tetragonal PTO, +1% (100) biaxial strain by HSE06 -> calculated smallest direct gap 3.914 eV
chalcopyrite cadmium silicon phosphide, -1% (100) biaxial strain by LDA -> calculated smallest direct gap 1.139 eV [observed: unstrained CdSiP2 (I-42d): smallest direct gap 2.65 eV (298 K)]